Y2ScIn3N6 (C2) by LDA (remark: doubtful: it includes the strain energy of another functional's geometry) → formation energy -1.07 eV/atom